DFT results

DFT (PBEsol) run on orthorhombic TaNiAl in Cmcm, no. 63, partner: sapphire(0001) finished: adhesion work W_adh on a sapphire (0001) substrate (DFT-PBEsol) = 2.49 J/m², wetting ratio on a (0001) sapphire substrate calculated with PBEsol = 0.51